## Li₂CaMg₂Cd₅ (P4/mmm)
r2SCAN meta-GGA results
V/N: 21.1 Å³/atom

## BaDyS₂ (Fd3̄m), wavelength: 555, thickness: 200
PBEsol, from the optical spectrum results
Drude plasma frequency: 4.27 eV